First-principles data

When the reaction Ru(dmbd)(CO)3 → C9H9O3Ru* + H* (by C-H scission; Ru(dmbd)(CO)3 = tricarbonyl(2,3-dimethylbutadiene)ruthenium) at a full inhibitor layer of butanal (bound by butanal → C4H7O* + ½ H2; 3.8 per nm²) on pristine Ru(0001) (in-plane cell area 1.57 nm², pressure of the gas 10 Pa) is calculated with transition-state theory on optB88-vdW//r2SCAN+rVV10 (remark: not checked against measurements; an unconfirmed saddle; the inhibitors move aside, over an unknown barrier; with estimated vibrations), the log10(k/s⁻¹) from the adsorbed state at 250 °C is -2.8.
When the reaction O-H* + Hf(MeCp)2Me2 → O-Hf(MeCp)2Me* + CH4 (Hf(MeCp)2Me2 = dimethylbis(methylcyclopentadienyl)hafnium) at a full inhibitor layer of aniline (bound by aniline + OH* → C6H6N* + H2O; 4.2 per nm²), less one molecule per cell, on non-crystalline HfO2 with 6.7 surface OH groups per square nanometer (in-plane cell area 1.19 nm², pressure of the gas 10 Pa) is calculated with transition-state theory on optB88-vdW//r2SCAN+rVV10 (remark: not checked against measurements; a surface atom is drawn up, over an unknown barrier; an unconfirmed saddle; one patch of a glass that a learned potential made; with estimated vibrations), the log10(k/s⁻¹) from the adsorbed state at 250 °C is -7.6.